Calculated properties

Ti4MoCo3 (No. 123) by PET-OMat-S (machine-learned potential) -> bulk modulus 161 GPa